Calculated properties

With PBEsol+DMFT, we obtain for NiAu$_2$Sn$_4$ [R-3m] a largest screened d-shell local moment in the paramagnetic phase of 0.071 Bohr magnetons, a max. d-shell μ$_{inst}$ of 0.960 Bohr magnetons and a quasiparticle mass renormalisation of 1.097. With r2SCANh, we obtain for CdIn$_4$Se$_7$ [C2/c] (on the lattice of CdGa4Se7) a computed minimum direct energy gap of 1.490 eV.